Calculated properties

We ran HSE06-D3(BJ)//r2SCAN+rVV10 with a CCSD(T) cluster correction on the etch step (*O)3SiF + CF2(g) → (*O)2SiF-CF2-*O (CF2 inserting into the Si-O back bond) on noncrystalline SiO2 surface with 4.1 OH per 100 Å² (at a site with one Si that starts bonded to F at 1.56, O at 1.61, O at 1.62 and O at 1.63 Å, whose 1.61 Å bond breaks, 1.45 nm² cell) (remark: r2SCAN+rVV10 missed its lab check on barriers; one patch of a glass that a learned potential made; one site of one small amorphous model; the surface is metastable, as it has a lower form) and found that its activation barrier (from the adsorbed state) is 0.90 eV, its transition-state energy (relative to the separated reactants) is 0.54 eV and its reverse barrier is 0.89 eV.
When the reaction SiH4(g) → SiH3* + H* (dissociative adsorption) at the two atoms of one dimer (bare Si and bare Si) on clean Si(001)-(2×1) under +1.5% biaxial strain (in-plane supercell area 2.44 nm²) is calculated with rev-vdW-DF2//r2SCAN+rVV10 (remark: r2SCAN+rVV10 missed its lab check on barriers), the activation barrier (from the adsorbed state) is 0.25 eV, the transition-state energy (relative to the separated reactants) is -0.10 eV and the reverse barrier is 1.92 eV.
We ran HSE06-D3(BJ)//r2SCAN+rVV10 with a CCSD(T) cluster correction on the etch step (*N)2(*NH)Si(OCH3) + H2O(g) → (*N)2Si(OCH3)(OH)···*NH2 (H2O adding across the Si-N back bond (to *NH)) on β-phase Si3N4 (0001) surface functionalized with NH2 at 6.0 groups/nm² and NH at 6.0 groups/nm² (A_cell = 1.50 nm²) (remark: r2SCAN+rVV10 missed its lab check on barriers) and found that its activation barrier (from the adsorbed state) is 2.12 eV, its transition-state energy (relative to the separated reactants) is 1.67 eV and its reverse barrier is 0.75 eV.
When the reaction BCl3(g) + H* → BCl2* + HCl(g) (exchange with a surface group; the two bonds swap partners) at a surface Ge atom next to Ge on H-covered Si(001)-2×1 (2.36 nm² cell) is calculated with RPBE//r2SCAN+rVV10 (remark: not checked against measurements), the activation barrier (from the adsorbed state) is 1.64 eV, the transition-state energy (relative to the separated reactants) is 1.84 eV, the reverse barrier (from the adsorbed products) is 0.75 eV and the overall barrier (largest rise from any state to a later one, desorption included) is 1.84 eV.